O vacancy with added NH near the interface of SiO2 on the polar faces of 4H-SiC, 0.7 Å from interface 2 on the amorphous SiO2 side, C-face (000-1) 4H-SiC/SiO2 interface
functional: TASK
remark: one site in one model; one charge is only metastable; its rebonding leaves an atom further out short of a bond; the same calculation in HSE06 missed its lab check
thermodynamic transition level ε(0/-1) relative to the 4H-SiC valence band maximum: 3.80 eV
thermodynamic transition level ε(0/-2) relative to the 4H-SiC valence band maximum: 3.23 eV